Calculated properties

tetragonal Ti2Mo2Rh [No. 139] | DFT (r2SCAN) | unscreened plasma energy of free electrons 3.92 eV | least unscreened plasma energy over polarisations 2.44 eV | lowest plasmon 10.81 eV | sunlight absorbed by an opaque piece 37 % | daylight through a 10 nm film 12 % | width of hyperbolic range 0.00 eV
SrRu2Al2B [P4/mmm] | DFT (r2SCAN) | unscreened plasma energy of free electrons 3.85 eV | least unscreened plasma energy over polarisations 3.72 eV | lowest plasmon 15.31 eV | sunlight absorbed by an opaque piece 55 % | daylight through a 10 nm film 42 % | width of hyperbolic range 0.00 eV
YGe2 [Cmmm] | DFT (r2SCAN) | unscreened plasma energy of free electrons 4.98 eV | least unscreened plasma energy over polarisations 2.73 eV | lowest plasmon 15.69 eV | plasmonic quality −ε1/ε2 at 633 nm 0.27 | sunlight absorbed by an opaque piece 42 % | daylight through a 10 nm film 32 %
Ti2RhIn [P4/mmm] | DFT (r2SCAN) | unscreened plasma energy of free electrons 3.15 eV | least unscreened plasma energy over polarisations 2.57 eV | lowest plasmon 12.50 eV | sunlight absorbed by an opaque piece 44 % | daylight through a 10 nm film 21 % | width of hyperbolic range 0.00 eV